First-principles data

1. 2H-stannic sulfide, 2D sheet, 1 layer: HSE06@PBE EA 4.94 eV [experimental value: SnS2 (P-3m1): electron affinity 4.2 eV]
2. Mg4SrTi (P-6m2, hexagonal): DFT-LDA spin polarization near E_F -5.78 %, largest local spin magnetic moment μ_spin 0.683 μB
3. SSe2 (C2, monoclinic): PBE+D3(BJ) lattice parameter a 6.900 Å, b 4.238 Å, c-axis lattice parameter 4.902 Å, mass per unit volume 4.404 g/cc, average nearest-neighbor distance ⟨d_NN⟩ 2.270 Å, mean interatomic distance between selenium and its 2 nearest neighbouring atoms 2.351 Å
4. alpha-elemental iron (001) surface, 9.9 Å film: GGA-PBE surface energy 2.52 J/m2 [experimental value: Fe (Im-3m): mean surface energy 2.1 J/m² (generally measured just below the melting point)]